At the LDA on PBEsol geometries level, silicon atoms randomly occupying chromium lattice sites in Cr$_{3}$Si (Pm-3n) (6.2 per 100 lattice sites, i.e. 8% of the Cr sublattice, ferromagnetic initialization) shows a magnetic moment magnitude averaged over atoms of 0.00 Bohr magnetons and a maximum magnitude of the on-site magnetic moment of 0.00 Bohr magnetons.
At the rev-vdW-DF2 level, Al(C$_{2}$H$_{5}$)$_{2}$Cl adsorbed on Al/Cu-terminated θ-CuAl$_{2}$ (101) slab (remark: this method missed its lab check) shows an E$_{ads}$ (negative if bound) of -1.45 eV and a formation energy relative to Al(s), CH$_{4}$(g), HCl(g) and H$_{2}$(g) of 0.28 eV.
According to DFT-r2SCAN, an O atom (neighbours Zn at 1.95 Å (which has 4 O), Zn at 1.98 Å (3 O), In at 2.08 Å (5 O), Zn at 2.23 Å (5 O); 2.74 Å from the defect) at an O vacancy with one H 4.2 Å away (charge -1; as H on metal; the missing O was bonded to 2 In, 1 Ga and 1 Zn; the metals nearest to the vacant site are In at 1.6 Å, In at 2.0 Å, Zn at 2.2 Å, Ga at 3.3 Å and Ga at 3.4 Å) in glassy InGaZnO$_{4}$ (remark: not checked against measurements; a learned potential made the glass; metals trap two of the electrons, and in HSE06 such forms are almost never as stable as charge +1; without the cell's charged background, about 0.2 eV higher per unit of positive charge; with the core hole its sign may differ) has an initial-state chemical shift of the O 1s binding energy from its mean in the defect-free film of -0.20 eV and an initial-state O 1s core-level binding energy shift relative to the same atom in the defect-free structure of 0.48 eV.
At the PBEsol on r2SCAN+rVV10 geometries level, the 6-cation-layer unsupported (101) slab of anatase TiO$_{2}$ (space group I41/amd) (2×1 cell, bare, 1 Hf_Ti per 39 Å² cell, dopants in the outermost cation layer) (remark: the same calculation in r2SCAN+rVV10 missed its lab check) shows a segregation energy from the film's middle (negative if favorable) of -0.060 eV per Hf.
At the r2SCAN+rVV10 level, one Br atom on free-standing graphene with a single C vacancy whose 3 rim atoms are replaced by N (where the atom lands) shows a distance to the membrane center plane of 2.40 Å, a Bader net charge Q_Br of -0.23 e, a Br magnetic moment integrated in the PAW sphere of 0.00 Bohr magnetons, a minimum Br(guest)–C(sheet) distance of 2.18 Å, a largest sheet-atom displacement of 0.60 Å and a net magnetic moment of 0.00 Bohr magnetons.
According to r2SCAN ΔSCF on r2SCAN+rVV10 geometries, a Mo atom (bonded to O and 4 Cl, and to 2 O of the surface) of intact adsorbed MoOCl4 on OH-terminated m-ZrO$_{2}$(-111) (4.5 bridging OH nm⁻²) (adsorbed at an areal density of 0.75/nm²) (remark: not checked against measurements; a bond of the surface opens; less sure, as electrons probably drifted into a level that the hole pulls down; less sure for a transition metal in a compound) has an E$_{B}$(Mo 3d5/2) − E$_{B}$(Mo 3d5/2 of gaseous MoOCl$_{4}$, site bonded to O and 4 Cl) of -2.54 eV and a core-hole screening (final-state) term of the Mo 3d5/2 shift relative to Mo bonded to O and 4 Cl in gaseous MoOCl$_{4}$ of -1.58 eV.
At the LAK on r2SCAN geometries level, an In atom (bonded to 5 O; to 4 O without the defect; 2.63 Å from the defect) at an O vacancy holding one H (charge -1; as H on metal; the missing O was bonded to 1 In and 2 Ga; nearest metals Ga at 2.0 Å, Ga at 2.2 Å, In at 2.3 Å, In at 2.8 Å and In at 3.5 Å) in amorphous In-Ga oxide (In:Ga = 1:1) (remark: such values missed their lab check, which had only other elements; a learned potential made the glass; metals trap two of the electrons, and in HSE06 such forms are almost never as stable as charge +1; includes a lasting rearrangement of the glass) shows a ¹¹⁵In quadrupolar coupling constant C_Q of -303 MHz.
According to transition-state theory on RPBE with PBEsol's prefactor, a single Ru adatom at a square-microfacet (A-type) step on Ru(0001) with Si occupying every third site along its edge (remark: the same calculation in r2SCAN+rVV10 missed its lab check on barriers; functionals disagree on its spin; the added element's arrangement is assumed) has a hopping rate per path along the step edge, at its foot, at 25 °C of 1.6e-06 s⁻¹, a hopping rate per path along the step edge, at its foot, at 100 °C of 0.0088 s⁻¹, a hopping rate per path along the step edge, at its foot, at 250 °C of 160 s⁻¹ and a hopping rate per path along the step edge, at its foot, at 400 °C of 38000 s⁻¹.
According to harmonic transition-state theory on optB88-vdW//rev-vdW-DF2, the reaction Si2Cl6* → 2 SiCl3* on Si-terminated NbSi2(10-12) precovered with 3.9 Si per nm² (1.53 nm² cell) (remark: the same calculation in rev-vdW-DF2 missed its lab check on clean surfaces' barriers; the surface itself rearranges; the search may have missed a lower arrangement of the layer; DFT didn't follow the whole path) has a log10 of the reverse rate constant in s⁻¹ at 300 °C, per site at unit coverages of -4.9.
At the DFT-HSE06 level, the $\mathrm{H_{i}}$-$\mathrm{Y_{Zr}}$ complex in ZrHfO$_{4}$ (Pc) (ordered phase of the alloy, minimum-energy defect configuration at each q) (remark: not checked against measurements) shows a defect relaxation volume for q = 0 of 7.6 Å3, a slope of the defect formation energy versus biaxial strain in the (001) plane (tensile positive) for charge state 0 of -127 meV/% and a dE_f/dε (uniaxial stress ∥ [100], tensile ε > 0, q = 0) of -37 meV/%.
At the DFT-r2SCAN level, Al in place of Ru at the RuAl(110) / TiN(111) (N-terminated) coincidence interface (1 antisite/1.64 nm², 13:21 surface-cell match, twist angle 11.3°, strain in TiN of 1.7% and -1.2%) (remark: not checked against measurements; an idealized interface, with no sites tried inside the TiN; the host has moments that may be an artifact) shows a free-surface segregation energy of an antisite atom from a substitutional site in bulk RuAl to the RuAl fracture surface (negative if bound) of -0.96 eV.
At the optB88-vdW on rev-vdW-DF2 geometries level, an ordered monolayer of the alcohol C4H10O (R-OH → RO* + H*, R = butyl, H* on a surface anion) on bare α-Al2O3(1-102) (remark: not checked against measurements; a small difference, which magnifies errors; at one density or more, protons moved, so the layer isn't quite the equation's product) shows a reaction energy per additional molecule as coverage goes from 2.74 to 4.11 nm⁻² (negative if favourable) of -2.2 eV.
At the rev-vdW-DF2 level, a 5-atom Pt cluster on hydroxylated monoclinic HfO2(-111), with 2.3 terminal OH and 2.3 bridging OH per nm² (lowest form found, unreacted with the surface) (remark: the same calculation in r2SCAN+rVV10 missed its lab check; rests on an intact structure that is metastable against reacting with the surface; the flat form isn't level) shows an energy cost of dividing into two surface-bound clusters with 3 and 2 atoms of 2.34 eV.
According to CCSD(T)//ωB97X-D3(BJ), gaseous Co(O2CH)2 (name: bis(formato)cobalt) (remark: not checked against measurements) has a first vertical ionization energy of 10.41 eV, an adiabatic IP of 9.53 eV, a vertical electron affinity EA_v of 0.63 eV, an adiabatic electron affinity (rearranged anion) of 1.34 eV and a VDE of the rearranged anion of 2.66 eV.
At the PBEsol on HSE06 geometries level, the $\mathrm{Ti_{Ga}}$-$\mathrm{C_{O}}$ complex in beta-Ga$_{2}$O$_{3}$ (charge 0, spin 1/2, on the Ga site with 6 O at a mean 2.00 Å and the O site with 3 Ga at a mean 1.87 Å, about Cs symmetry, nucleus: Ga with 3 O at 1.86 to 1.89 Å and 1 C at 1.89 Å, 1.89 Å from the atom with the most spin, mean of 2 alike) (remark: this charge is never the stable one; the isotropic part lacks core polarization) shows a Fermi contact term for ⁶⁹Ga of -110 MHz and a Ga-69 dipolar hyperfine constant A$_{dip}$ (A∥ = A$_{iso}$ + 2A_dip) of 3.69 MHz.
According to r2SCAN on r2SCAN+rVV10 geometries, the reaction Si-C + HBr → Si-Br + H-C of one molecule with one Si-C bond in non-crystalline SiC hydrogenated to 42 at.% H (cell formula Si$_{40}$C$_{44}$H$_{60}$) (lowest among the bonds of this kind examined) (remark: barely checked against measurements; the glass is a bond-switching model; probably about 0.2 eV too low, to judge by coupled cluster on molecules) has a TS energy (relative to the isolated molecule and bare glass) of 0.85 eV.